DFT results

| compound | space group | case | functional | remark | result | measured |
|---|---|---|---|---|---|---|
| In2SeS | R3m | sheet, 2 layers | HSE06@PBE | doubtful | ionization energy 6.45 eV | - |
| Sn₂BiSb₃Te₈ | Cm, no. 8 | freestanding sheet, layer number N = 1 | rev-vdW-DF2 | doubtful | hole mass (harmonic mean over directions) 0.166 m_e | - |
| Bi3SbSe3Te3 | Cm | sheet, 2 layers | PBE+D3(BJ) | - | mean electron mass 0.10 m_e | - |
| (112̄0) ordered Hg₀.₅Cd₀.₅Se surface | P3m1, no. 156 | t_film = 6.6 Å | PBE+D4 | - | calculated smallest direct gap 1.456 eV | - |
| (100) ordered Sn₀.₂₅Si₀.₇₅ surface | Pmma, no. 51 | 7.9 Å thick hydrogen-passivated film | RPBE | - | calculated smallest direct gap 1.020 eV | - |
| HfSnO₄ | P2₁/c, no. 14 | - | DFT (PBEsol) | - | volume 12.3 Å³/atom | - |
| (110) zincblende gallium monophosphide surface | F4̄3m, no. 216 | t_film = 3.8 Å | PET-OMAD-S (machine-learned potential) | - | surface energy 0.73 J/m2 | surface energy = 1.9 J/m² (zinc-blende, (110) face) |
| (112̄0) AlBN₂ surface | P3m1, no. 156 | t_film = 8.6 Å | HSE06@PBE | - | calculated smallest direct gap 3.916 eV | - |
| Ag₂CuAl₂ | Immm, no. 71 | - | EAM (force field) | doubtful: it relaxed to a cell whose proportions differ from the given one's by over 8% | shear modulus (Hill average) 37.21 GPa; Young's modulus (Hill average) 101.2 GPa; Poisson's ratio (Hill average) 0.360; longitudinal speed of sound in a polycrystal 4.939 km/s; transverse speed of sound in a polycrystal 2.313 km/s; elastic Debye temperature 308.2 K | - |
| (100) iridium(IV) oxide surface | P4₂/mnm, no. 136 | t_film = 9.0 Å | DFT (PBEsol) | - | mean distance to the nearest neighbour 1.941 Å; distance between the film's outermost nuclei 8.657 Å; shortest distance between two atoms 1.928 Å | - |
| InGa2Al3N6 | Cm | neutral Al vacancy (site 3 of 3), 36-atom cell | DFT (PBEsol) | - | net spin moment of the cell 3 μB; largest spin moment on one atom 0.497 μB | - |
| titanium orthosilicate | P321, no. 150 | - | DFT (PBE) | - | energy of formation -2.84 eV/atom | - |
| anti-Ruddlesden–Popper Ca4As2O | I4/mmm | (100) surface, 6.7 Å film | WC | doubtful: it includes the strain energy of another functional's geometry | surface energy 1.12 J/m2 | - |
| (100) ordered VSe₀.₅S₀.₅ surface | Pmmn, no. 59 | t_film = 8.0 Å | DFT (PBEsol) | - | work function 4.32 eV | - |
| (100) TiWO₅ surface | Pmn2₁, no. 31 | t_film = 5.7 Å | DFT-LDA | doubtful: it includes the strain energy of another functional's geometry | surface energy 0.90 J/m2 | - |
| (110) chalcopyrite copper thiogallate surface | I4̄2d, no. 122 | t_film = 11.3 Å | r2SCAN meta-GGA | - | electron affinity 3.78 eV | - |
| (100) Ca₂Pd₂Ge surface | Fdd2, no. 43 | t_film = 4.9 Å | DFT (PBEsol) | - | surface energy 1.22 J/m2 | - |
| FeB-type TiSi | Pnma | (001) surface, 7.5 Å film | PBE+D2 | doubtful: it includes the strain energy of another functional's geometry | surface energy 2.84 J/m2 | - |
| RbGaF4 | - | (100) film, about 7 Å thick (on the ordered crystal's own axes) | HSE06@PBE | - | ionization energy 10.40 eV | - |
| GeTiO4 | Cmmm | - | r2SCAN meta-GGA | - | calculated widest gap near the Fermi level 1.618 eV; calculated gap between filled and empty levels 1.618 eV | - |
| HfPt₃S₃Se₅ | Pm, no. 6 | freestanding sheet, 2L | HSE06 hybrid DFT | - | calculated smallest direct gap 1.496 eV | - |
| silicon diphosphate | P2₁/c, no. 14 | - | DFT (PBEsol) | - | energy of formation -2.37 eV/atom | - |
| Se5S | C2 | Br substituting for Se (site 1 of 3), 1 in 30 | HSE06@PBE | - | calculated widest gap near the Fermi level 0.868 eV; calculated gap between filled and empty levels 0.868 eV; net spin moment of the cell 1 μB; largest spin moment on one atom 0.277 μB | - |
| wurtzite InN | P63mc | (11-20) surface, 9.0 Å film | PBE+D3 | - | ionization energy 5.37 eV | - |